First-principles data

We ran r²SCAN on the (0001) Hf2TiN surface (space group P63/mmc) (remark: on the Hf side of (0001), with the saddle 0.70 eV below the gas) and found that its barrier to splitting gaseous H2O in r2SCAN is 0.00 eV.
We ran r²SCAN on the (11-20) surface of BaInBi (space group P3m1) (remark: on (11−20), with the saddle 0.02 eV below the gas) and found that its barrier to splitting gaseous H2O in r2SCAN is 0.00 eV.
We ran r²SCAN on the (010) surface of Sc2Ta3Ge4 (space group Pnma) (remark: on (010), with the saddle 0.83 eV below the gas) and found that its barrier to splitting gaseous H2O in r2SCAN is 0.00 eV.
When the (0 0 1) La2Cu2Ga surface (space group Immm) is calculated with r²SCAN (remark: on (001), with the saddle 0.69 eV below the gas), the barrier to splitting gaseous H2O in r2SCAN is 0.00 eV.
We ran r²SCAN on the (100) surface of Nb6ReAu (space group Pm-3) (remark: on the Nb side of (100), with the saddle 0.65 eV below the gas) and found that its barrier to splitting gaseous H2O in r2SCAN is 0.00 eV.
When the (111) surface of PdGaSn (space group F-43m) is calculated with r²SCAN (remark: on the Ga side of (111), O next to Ga, H to Pd), the barrier to splitting gaseous H2O in r2SCAN is 0.46 eV, the barrier to splitting adsorbed H2O in r2SCAN is 0.87 eV and the transition-state energy for splitting H2O in r2SCAN is 0.464 eV.
We ran r²SCAN on the (0001) surface of YAgAl2 (space group R-3m) (remark: on the YAg2 side of (0001), with the saddle 0.28 eV below the gas) and found that its barrier to splitting gaseous H2O in r2SCAN is 0.00 eV.
When the (0001) surface of Zr5Ge3 (space group P63/mcm) is calculated with r²SCAN (remark: on the Zr side of (0001), with the saddle 0.74 eV below the gas), the barrier to splitting gaseous H2O in r2SCAN is 0.00 eV.
We ran r²SCAN on the (1 0 0) ErCu4Au surface (space group F-43m) (remark: on the Er side of (100), with the saddle 0.74 eV below the gas) and found that its barrier to splitting gaseous H2O in r2SCAN is 0.00 eV.
We ran r²SCAN on the (1 0 0) gamma-MgAgSb surface (remark: on (100), O next to Mg, H to Mg and Sb) and found that its barrier to splitting gaseous H2O in r2SCAN is 0.01 eV, its barrier to splitting adsorbed H2O in r2SCAN is 0.82 eV and its transition-state energy for splitting H2O in r2SCAN is 0.01 eV.
When the (0001) Ta4Nb3Co6 surface (space group R-3m) is calculated with r²SCAN (remark: on the Nb side of (0001), with the saddle 0.58 eV below the gas), the barrier to splitting gaseous H2O in r2SCAN is 0.00 eV.
We ran r²SCAN on the (1 1 0) CeFe9Si4 surface (space group I4/mcm) (remark: on (110), with the saddle 0.44 eV below the gas) and found that its barrier to splitting gaseous H2O in r2SCAN is 0.00 eV.
When the (1 1 0) Heusler Co2FeGe surface is calculated with r²SCAN (remark: on (110), O next to Fe, H to Co and Fe), the barrier to splitting gaseous H2O in r2SCAN is 0.19 eV, the barrier to splitting adsorbed H2O in r2SCAN is 0.68 eV and the transition-state energy for splitting H2O in r2SCAN is 0.191 eV.
When the (1 0 0) rock-salt ZrC surface is calculated with r²SCAN (remark: on (100), with the saddle 0.38 eV below the gas), the barrier to splitting gaseous H2O in r2SCAN is 0.00 eV.
When the (1 0 0) Nb3Ru5B2 surface (space group P4/mbm) is calculated with r²SCAN (remark: on the Nb side of (100), with the saddle 0.85 eV below the gas), the barrier to splitting gaseous H2O in r2SCAN is 0.00 eV.
When the (1 0 0) antiperovskite Ti3TlN surface is calculated with r²SCAN (remark: on the Ti2N side of (100), with the saddle 0.46 eV below the gas), the barrier to splitting gaseous H2O in r2SCAN is 0.00 eV.
When the (210) surface of ε-Ti2N (space group P42/mnm) is calculated with r²SCAN (remark: on (210), with the saddle 1.19 eV below the gas), the barrier to splitting gaseous H2O in r2SCAN is 0.00 eV.
When the (1 1 1) Li2InBi surface (space group Fm-3m) is calculated with r²SCAN (remark: on (111), with the saddle 0.06 eV below the gas), the barrier to splitting gaseous H2O in r2SCAN is 0.00 eV.
When the (0001) LuNi5 surface (space group P6/mmm) is calculated with r²SCAN (remark: on the LuNi2 side of (0001), with the saddle 0.44 eV below the gas), the barrier to splitting gaseous H2O in r2SCAN is 0.00 eV.
We ran the study of a molecule's splitting in DFT (r²SCAN, on a path from the gas that only a learned potential relaxed) on the (0001) Zr3N2 surface (space group R-3m) (remark: on (0001)) and found that its barrier to splitting gaseous H2O in r2SCAN is 0.00 eV.
We ran r²SCAN on the (1 1 0) Y5AsTe4 surface (space group I4/mmm) (remark: on (110), with the saddle 0.07 eV below the gas) and found that its barrier to splitting gaseous H2O in r2SCAN is 0.00 eV.
We ran r²SCAN on the (0001) AlB2 surface (space group P6/mmm) (remark: on (0001), with the saddle 0.07 eV below the gas) and found that its barrier to splitting gaseous H2O in r2SCAN is 0.00 eV.
When the (110) surface of TaNb2Mo2 (space group I4/mmm) is calculated with r²SCAN (remark: on (110), with the saddle 0.49 eV below the gas), the barrier to splitting gaseous H2O in r2SCAN is 0.00 eV.
When the (0 0 1) Zr5Co4Ni surface (space group P4/mmm) is calculated with r²SCAN (remark: on the Zr side of (001), with the saddle 0.66 eV below the gas), the barrier to splitting gaseous H2O in r2SCAN is 0.00 eV.